Relaxed structures from a DFT study of Ge on As's site at the Ga core of the 30° Shockley partial in GaAs (F-43m)

They can include metastable forms and reference structures, such as a clean host or a free molecule. Learned potentials proposed many of the starting structures, and made any amorphous part.

The defect in the dipole's cell (As287Ga288Ge, charge +1), relaxed in r2SCAN:
576
Lattice="21.4436 -19.6645 0.9696 20.3312 19.6645 -0.8532 0 0 16.0337" pbc="T T T"
As 12.495 9.404 -0.357
Ga 28.723 10.221 -0.288
As 17.194 6.134 -0.184
As 24.151 6.121 -0.155
Ga 19.514 6.942 -0.153
Ga 26.457 6.934 -0.208
As 19.486 9.396 -0.167
As 26.425 9.387 -0.213
Ga 14.826 10.218 -0.234
Ga 21.802 10.207 -0.162
As 14.852 12.68 -0.21
Ga 24.113 13.477 -0.155
Ga 17.26 3.682 -0.118
Ga 24.22 3.667 -0.099
As 21.803 12.663 -0.127
Ga 17.182 13.488 -0.136
As 24.137 15.933 -0.08
Ga 22.028 0.397 0.046
As 17.255 15.945 -0.049
Ga 19.582 16.777 -0.024
As 12.969 -0.456 0.142
Ga 15.214 0.413 0.054
Ga 26.855 -2.864 0.24
Ga 12.987 -2.918 0.288
As 31.643 -3.583 0.402
Ga 10.73 -6.306 0.47
Ga 31.633 -6.066 0.493
As 10.757 -3.896 0.475
As 8.392 -7.009 0.593
Ga 6.1 -2.9 0.717
Ga 33.999 -2.818 0.852
As 6.141 -0.425 0.858
Ga 3.903 0.446 0.966
As 41.228 -0.423 1.1
Ga 38.937 0.413 1.163
As 4.221 2.888 1.203
As 34.168 -0.37 1.283
Ga 6.583 3.692 1.266
As 6.638 6.148 1.369
Ga 34.491 3.747 1.508
As 34.529 6.189 1.539
Ga 8.983 6.935 1.558
Ga 11.33 10.255 1.62
As 11.427 2.81 1.683
As 32.194 2.99 1.676
As 13.689 6.13 1.723
Ga 29.91 6.994 1.672
As 29.892 9.434 1.693
As 9.583 -0.622 1.764
Ga 13.743 3.674 1.8
As 27.622 6.134 1.788
Ga 16.015 6.946 1.805
As 15.999 9.404 1.783
As 22.959 9.389 1.838
Ga 18.323 10.213 1.835
Ga 25.269 10.201 1.8
As 25.262 12.653 1.83
As 18.433 2.857 1.91
As 25.384 2.854 1.909
Ga 20.745 3.67 1.92
Ga 27.681 3.677 1.85
As 20.678 6.124 1.859
Ga 22.991 6.935 1.85
As 18.338 12.671 1.871
Ga 20.657 13.487 1.888
As 23.22 -0.42 2.048
As 30.046 -0.413 1.952
Ga 25.522 0.399 2.01
As 20.712 15.944 1.973
Ga 23.027 16.776 1.953
As 16.277 -0.416 2.114
Ga 11.765 0.397 2.076
Ga 18.576 0.407 2.07
As 18.733 -16.788 2.21
Ga 21.044 -15.955 2.174
As 21.041 -3.685 2.193
Ga 16.409 -2.869 2.218
Ga 23.353 -2.873 2.196
As 21.11 -13.501 2.253
Ga 16.5 -12.67 2.314
Ga 23.43 -12.681 2.262
As 16.504 -10.22 2.337
As 23.452 -10.225 2.29
Ga 18.813 -9.406 2.292
Ga 25.778 -9.411 2.333
As 18.79 -6.953 2.275
As 25.771 -6.955 2.307
Ga 21.103 -6.139 2.259
As 14.116 -3.704 2.307
As 28.055 -3.678 2.284
Ga 30.379 -2.828 2.331
Ga 14.156 -6.159 2.353
Ga 28.099 -6.135 2.377
Ga 9.557 -3.01 2.407
Ga 32.173 0.648 2.381
As 30.451 -10.255 2.484
Ga 11.877 -9.443 2.467
As 11.862 -7 2.495
As 32.794 -6.935 2.537
Ga 7.233 -6.202 2.612
As 7.251 -3.757 2.666
Ga 7.495 0.417 2.746
Ga 35.134 -6.15 2.756
As 35.192 -3.69 2.842
Ga 37.545 -2.893 2.932
As 2.835 -0.423 2.974
Ga 0.551 0.423 3.037
As 37.791 -0.437 3.148
Ga 35.504 0.364 3.252
As 7.797 2.83 3.258
As 35.62 2.854 3.464
Ga 10.17 3.59 3.609
As 10.164 6.074 3.595
Ga 33.38 6.987 3.563
Ga 31.087 3.843 3.69
As 31.052 6.258 3.68
Ga 12.492 6.932 3.701
As 12.494 9.407 3.652
Ga 28.736 10.222 3.718
As 14.927 2.853 3.846
As 28.844 2.858 3.84
As 17.189 6.126 3.826
Ga 26.463 6.948 3.798
As 19.488 9.395 3.841
As 26.431 9.4 3.794
Ga 14.824 10.221 3.776
Ga 21.805 10.209 3.847
As 14.845 12.684 3.805
As 21.917 2.854 3.933
Ga 17.253 3.671 3.895
Ga 24.22 3.669 3.908
As 24.158 6.124 3.851
Ga 19.51 6.938 3.857
As 21.816 12.668 3.88
Ga 17.176 13.488 3.878
Ga 24.129 13.487 3.853
As 24.184 15.947 3.925
Ga 22.061 0.401 4.043
Ga 28.918 0.375 3.98
As 17.236 15.946 3.971
Ga 19.562 16.775 3.989
As 19.766 -0.418 4.064
As 26.631 -0.424 4.056
Ga 15.057 0.409 4.089
As 22.186 -16.781 4.173
Ga 17.579 -15.963 4.23
Ga 24.515 -15.949 4.183
As 17.576 -3.69 4.219
As 24.532 -3.691 4.221
Ga 19.877 -2.87 4.188
As 12.732 -0.435 4.199
As 17.642 -13.504 4.301
As 24.587 -13.495 4.269
Ga 19.952 -12.682 4.265
Ga 26.919 -12.68 4.333
As 19.968 -10.226 4.293
Ga 22.285 -9.41 4.291
As 15.328 -6.964 4.342
As 22.268 -6.955 4.272
Ga 17.632 -6.143 4.281
Ga 24.59 -6.145 4.297
Ga 12.94 -2.885 4.3
Ga 26.853 -2.87 4.258
As 13.05 -10.241 4.439
As 26.953 -10.22 4.352
Ga 15.35 -9.413 4.352
As 29.301 -6.93 4.41
As 31.663 -3.583 4.402
Ga 29.288 -9.403 4.462
Ga 10.671 -6.143 4.487
Ga 31.633 -6.067 4.505
As 10.637 -3.663 4.499
As 8.383 -6.994 4.602
Ga 6.171 -2.901 4.718
As 6.417 -0.437 4.816
Ga 34.042 -2.851 4.855
Ga 4.092 0.42 4.937
Ga 32.253 0.644 4.867
As 41.154 -0.424 5.128
Ga 38.864 0.415 5.206
As 4.25 2.876 5.201
As 34.381 -0.435 5.284
Ga 6.598 3.681 5.26
As 6.648 6.142 5.366
Ga 34.512 3.749 5.485
As 34.537 6.19 5.547
As 32.23 2.972 5.64
Ga 8.988 6.934 5.559
Ga 11.328 10.26 5.629
As 11.385 2.787 5.715
As 13.677 6.113 5.734
Ga 29.904 7.002 5.71
As 29.89 9.44 5.713
Ga 13.723 3.649 5.816
Ga 27.672 3.683 5.825
As 27.617 6.139 5.795
Ga 16.007 6.936 5.814
As 15.995 9.396 5.79
As 22.958 9.387 5.846
Ga 18.321 10.208 5.842
Ga 25.267 10.196 5.81
As 25.256 12.647 5.845
As 30.243 -0.355 5.948
As 18.438 2.857 5.916
As 25.377 2.853 5.917
Ga 20.749 3.67 5.927
As 20.68 6.124 5.866
Ga 22.992 6.934 5.856
As 18.341 12.666 5.876
Ga 20.66 13.486 5.891
Ga 23.035 16.782 5.945
Ga 18.594 0.407 6.043
Ga 25.484 0.398 6.049
As 20.721 15.944 5.968
As 16.302 -0.421 6.061
As 23.193 -0.423 6.074
As 18.718 -16.786 6.222
Ga 21.033 -15.953 6.186
As 21.039 -3.687 6.205
Ga 16.41 -2.874 6.212
Ga 23.351 -2.875 6.206
As 21.104 -13.498 6.263
Ga 16.505 -12.667 6.32
Ga 23.424 -12.674 6.272
As 16.505 -10.217 6.349
As 23.453 -10.218 6.299
Ga 18.814 -9.405 6.303
Ga 25.781 -9.403 6.345
As 18.789 -6.952 6.289
As 25.779 -6.945 6.316
Ga 14.161 -6.163 6.347
Ga 21.101 -6.14 6.271
As 14.118 -3.709 6.285
As 28.079 -3.657 6.291
Ga 30.411 -2.791 6.328
Ga 11.625 0.386 6.273
Ga 11.877 -9.445 6.442
As 11.865 -7.004 6.437
Ga 28.111 -6.119 6.39
As 30.452 -10.255 6.492
As 32.789 -6.93 6.552
Ga 7.227 -6.214 6.631
Ga 9.523 -3.008 6.624
As 7.225 -3.774 6.713
Ga 35.128 -6.148 6.778
As 35.175 -3.689 6.881
As 2.873 -0.416 6.913
Ga 7.351 0.437 6.946
Ga 37.524 -2.881 6.953
Ga 0.582 0.424 6.992
As 37.707 -0.419 7.205
As 9.516 -0.615 7.255
Ga 35.406 0.436 7.349
As 7.759 2.856 7.287
As 35.601 2.897 7.484
Ga 10.148 3.607 7.631
As 10.154 6.085 7.606
Ga 33.373 6.992 7.569
Ga 31.088 3.724 7.677
As 31.072 6.178 7.678
Ga 12.488 6.933 7.709
As 12.494 9.405 7.656
Ga 28.723 10.221 7.729
As 28.814 2.887 7.834
As 17.194 6.134 7.833
Ga 26.457 6.935 7.809
As 26.425 9.388 7.804
Ga 14.825 10.217 7.784
As 14.851 12.678 7.814
Ga 29.001 0.442 7.916
As 14.948 2.853 7.853
As 21.914 2.851 7.944
Ga 17.26 3.682 7.9
Ga 24.22 3.668 7.918
As 24.151 6.121 7.862
Ga 19.514 6.942 7.864
As 19.486 9.396 7.851
Ga 21.802 10.207 7.856
As 21.803 12.663 7.89
Ga 17.181 13.488 7.881
Ga 24.113 13.477 7.862
As 24.137 15.933 7.937
As 26.701 -0.413 8.03
As 17.258 15.945 7.964
Ga 19.585 16.778 7.989
As 19.724 -0.416 8.082
Ga 15.214 0.413 8.071
Ga 22.027 0.397 8.064
As 22.194 -16.781 8.171
Ga 17.578 -15.959 8.246
Ga 24.523 -15.952 8.18
As 17.561 -3.685 8.229
As 24.54 -3.683 8.224
Ga 19.866 -2.869 8.196
As 12.969 -0.456 8.159
As 17.641 -13.501 8.312
As 24.59 -13.497 8.269
Ga 19.951 -12.681 8.276
Ga 26.924 -12.69 8.334
As 19.971 -10.225 8.302
Ga 22.287 -9.408 8.301
As 22.274 -6.953 8.28
Ga 17.62 -6.14 8.291
Ga 24.595 -6.139 8.305
Ga 12.987 -2.918 8.305
Ga 26.864 -2.865 8.263
As 13.03 -10.222 8.447
As 26.954 -10.227 8.359
Ga 15.339 -9.412 8.361
As 15.313 -6.959 8.353
As 29.297 -6.931 8.423
As 31.632 -3.576 8.412
Ga 29.287 -9.404 8.471
Ga 10.729 -6.306 8.487
Ga 31.627 -6.059 8.525
As 10.757 -3.896 8.492
As 8.392 -7.008 8.611
Ga 6.1 -2.9 8.734
Ga 33.994 -2.823 8.886
As 6.141 -0.426 8.875
Ga 3.903 0.446 8.982
As 41.227 -0.423 9.115
Ga 38.935 0.412 9.181
As 4.22 2.887 9.22
As 34.167 -0.375 9.312
Ga 6.582 3.691 9.283
As 6.637 6.147 9.386
Ga 34.489 3.746 9.521
As 34.529 6.189 9.555
Ga 8.981 6.935 9.575
Ga 11.328 10.257 9.634
As 11.427 2.81 9.7
As 32.194 2.984 9.691
As 13.688 6.132 9.739
Ga 29.91 6.992 9.689
As 29.892 9.433 9.71
As 9.582 -0.622 9.782
Ga 13.743 3.675 9.816
As 27.622 6.134 9.804
Ga 16.015 6.947 9.822
As 15.997 9.404 9.802
Ga 25.269 10.2 9.818
As 25.261 12.653 9.848
As 18.433 2.857 9.927
As 25.384 2.853 9.925
Ga 20.746 3.67 9.937
Ga 27.682 3.677 9.864
As 20.678 6.124 9.877
Ga 22.991 6.935 9.867
As 22.959 9.389 9.855
Ga 18.321 10.214 9.852
As 18.336 12.672 9.889
Ga 20.655 13.487 9.905
As 30.041 -0.417 9.955
Ga 25.525 0.398 10.026
As 20.709 15.944 9.99
Ga 23.025 16.775 9.97
As 16.277 -0.415 10.131
As 23.221 -0.421 10.065
Ga 11.765 0.397 10.093
Ga 18.576 0.407 10.087
As 18.732 -16.788 10.226
Ga 21.043 -15.955 10.19
As 21.044 -3.685 10.208
Ga 16.409 -2.869 10.235
Ga 23.359 -2.874 10.21
As 21.109 -13.501 10.269
Ga 16.5 -12.67 10.33
Ga 23.429 -12.682 10.279
As 23.452 -10.225 10.307
Ga 18.813 -9.406 10.309
As 18.791 -6.952 10.292
As 25.771 -6.954 10.324
Ga 21.104 -6.139 10.275
As 14.116 -3.704 10.324
As 28.069 -3.669 10.291
As 16.504 -10.219 10.353
Ga 25.777 -9.411 10.351
Ga 14.156 -6.159 10.37
Ga 28.098 -6.125 10.405
Ga 9.556 -3.01 10.424
Ga 30.413 -2.826 10.399
Ga 32.162 0.641 10.405
As 30.449 -10.256 10.503
Ga 11.877 -9.443 10.484
As 11.862 -7 10.512
As 32.787 -6.939 10.562
Ga 7.233 -6.202 10.629
As 7.25 -3.757 10.684
Ga 35.122 -6.142 10.774
Ga 7.494 0.417 10.763
As 35.196 -3.685 10.873
Ga 37.542 -2.894 10.942
As 2.834 -0.424 10.991
Ga 0.549 0.422 11.053
As 37.794 -0.439 11.165
Ga 35.507 0.369 11.279
As 7.796 2.83 11.275
As 35.621 2.859 11.478
Ga 10.17 3.59 11.626
As 10.163 6.075 11.612
Ga 33.381 6.987 11.579
Ga 31.087 3.838 11.705
As 31.054 6.256 11.696
Ga 12.491 6.935 11.718
As 12.491 9.408 11.668
Ga 28.736 10.222 11.734
As 17.188 6.127 11.842
Ga 26.465 6.946 11.815
As 26.431 9.399 11.811
Ga 14.82 10.225 11.793
As 14.839 12.688 11.822
As 14.927 2.854 11.863
As 28.843 2.858 11.855
Ga 17.253 3.672 11.912
Ga 24.222 3.668 11.925
As 24.159 6.124 11.868
Ga 19.509 6.939 11.873
As 19.487 9.396 11.858
Ga 21.804 10.21 11.864
As 21.814 12.668 11.897
Ga 17.169 13.489 11.895
Ga 24.128 13.487 11.869
As 24.181 15.947 11.943
Ga 28.923 0.372 11.99
As 21.919 2.853 11.95
As 17.231 15.947 11.987
Ga 19.557 16.774 12.006
As 19.768 -0.418 12.081
As 26.633 -0.426 12.071
Ga 15.057 0.409 12.105
Ga 22.063 0.4 12.06
As 22.185 -16.782 12.19
Ga 17.58 -15.961 12.246
Ga 24.513 -15.951 12.2
As 17.578 -3.69 12.235
As 24.535 -3.69 12.237
Ga 19.88 -2.871 12.203
As 12.732 -0.435 12.215
As 17.643 -13.503 12.318
As 24.584 -13.498 12.286
Ga 19.953 -12.682 12.282
Ga 26.915 -12.685 12.349
As 19.968 -10.225 12.31
Ga 22.285 -9.41 12.308
As 22.268 -6.955 12.289
Ga 17.633 -6.143 12.298
Ga 24.59 -6.145 12.313
Ga 12.94 -2.885 12.317
Ga 26.861 -2.876 12.264
As 26.948 -10.227 12.369
Ga 15.351 -9.414 12.369
As 15.328 -6.964 12.358
As 29.307 -6.939 12.424
Ge 31.665 -3.565 12.41
As 13.051 -10.242 12.456
Ga 29.278 -9.402 12.479
Ga 10.671 -6.143 12.503
Ga 31.624 -6.01 12.523
As 10.637 -3.663 12.516
As 8.383 -6.994 12.618
Ga 6.169 -2.902 12.735
As 6.417 -0.438 12.833
Ga 33.979 -2.846 12.875
Ga 32.259 0.634 12.892
Ga 4.091 0.419 12.954
As 41.155 -0.425 13.145
Ga 38.865 0.414 13.223
As 4.249 2.875 13.218
As 34.396 -0.429 13.307
Ga 6.597 3.681 13.277
As 6.648 6.141 13.382
Ga 34.512 3.75 13.501
As 34.538 6.191 13.564
Ga 8.987 6.935 13.576
Ga 11.329 10.261 13.65
As 11.385 2.787 13.731
As 32.231 2.969 13.657
Ga 29.905 7 13.727
As 29.89 9.439 13.729
Ga 13.723 3.651 13.833
Ga 27.674 3.679 13.844
As 13.676 6.114 13.752
As 27.618 6.137 13.813
Ga 16.006 6.938 13.831
As 15.994 9.397 13.806
Ga 25.267 10.196 13.827
As 18.439 2.857 13.933
As 25.378 2.853 13.935
Ga 20.75 3.67 13.943
As 20.68 6.124 13.883
Ga 22.993 6.934 13.872
As 22.958 9.387 13.863
Ga 18.32 10.209 13.859
As 25.256 12.647 13.862
As 18.339 12.667 13.891
Ga 20.658 13.486 13.908
As 30.238 -0.358 13.963
As 20.717 15.944 13.987
Ga 23.032 16.781 13.963
As 16.303 -0.421 14.078
As 23.195 -0.423 14.092
Ga 18.595 0.407 14.059
Ga 25.488 0.396 14.062
As 18.718 -16.787 14.239
Ga 21.032 -15.954 14.203
As 21.041 -3.687 14.222
Ga 16.411 -2.874 14.228
Ga 23.354 -2.875 14.221
As 21.104 -13.499 14.28
Ga 16.506 -12.667 14.337
Ga 23.423 -12.675 14.289
As 23.452 -10.22 14.316
Ga 18.815 -9.405 14.32
As 18.789 -6.952 14.306
As 25.778 -6.946 14.332
Ga 21.102 -6.14 14.287
As 14.119 -3.71 14.302
As 28.073 -3.653 14.312
Ga 30.413 -2.812 14.324
Ga 11.625 0.386 14.289
As 16.506 -10.217 14.366
Ga 25.778 -9.404 14.36
Ga 14.162 -6.163 14.364
Ga 28.11 -6.117 14.394
As 30.452 -10.256 14.506
Ga 11.877 -9.446 14.459
As 11.865 -7.004 14.453
As 32.786 -6.938 14.555
Ga 7.227 -6.214 14.648
Ga 9.523 -3.008 14.64
As 7.225 -3.773 14.729
Ga 35.116 -6.14 14.793
As 35.177 -3.677 14.883
As 2.873 -0.416 14.93
Ga 37.519 -2.881 14.973
Ga 0.582 0.423 15.009
Ga 7.351 0.437 14.963
As 37.71 -0.418 15.223
As 9.516 -0.615 15.271
As 7.759 2.856 15.304
Ga 35.413 0.451 15.355
As 35.604 2.906 15.504
Ga 10.148 3.607 15.648
As 10.155 6.085 15.623
Ga 33.374 6.992 15.586
Ga 31.091 3.724 15.692
As 31.072 6.179 15.696
Ga 12.489 6.933 15.728
Ga 29.003 0.436 15.928
As 14.948 2.853 15.869
As 28.817 2.885 15.857
As 26.702 -0.412 16.05
As 21.914 2.851 15.961
As 19.725 -0.416 16.099
As 22.194 -16.782 16.189
Ga 24.523 -15.952 16.197
As 17.561 -3.685 16.246
As 24.535 -3.684 16.247
Ga 19.867 -2.869 16.213
Ga 17.581 -15.956 16.263
As 17.642 -13.5 16.33
As 24.59 -13.497 16.286
Ga 19.952 -12.68 16.293
As 19.971 -10.225 16.32
Ga 22.287 -9.408 16.318
As 22.273 -6.953 16.297
Ga 17.621 -6.14 16.308
Ga 24.595 -6.14 16.319
Ga 26.924 -12.69 16.351
As 26.954 -10.227 16.374
Ga 15.339 -9.413 16.379
As 15.313 -6.96 16.37
As 29.299 -6.931 16.432
As 13.03 -10.222 16.465
Ga 29.287 -9.404 16.483
